Simulation summary

According to HSE06, CuHg2InSe4 (space group Cm) has a complexity factor of the holes in HSE06 of 1.1, a hole mass in HSE06, in the lightest direction of 0.23 mₑ, a hole mass in HSE06, in the heaviest direction of 1.54 mₑ, a least vertical distance from the holes' band to the next, near its edge, in HSE06 of 0.06 eV, an assured complexity factor of the holes in HSE06 of 1.1 and an assured density-of-states mass of the holes in HSE06 of 0.55 mₑ.